First-principles data

LuNi (Cmcm) was studied in DFT (r2SCAN), where its calculated density equals 10.48 g/cm3, its decomposition energy (negative if stable) equals -45 meV/atom, its cohesive energy Ec equals 4.91 eV per atom and its DOS at the Fermi level equals 0.63 per eV per atom.
Within DFT (r2SCAN), LuFeCo (Imma) is found to have a calculated density of 10.52 g/cm3, a decomposition energy (negative if stable) of -5 meV/atom, a cohesive energy Ec of 4.76 eV per atom and a DOS at the Fermi level of 0.49 per eV per atom.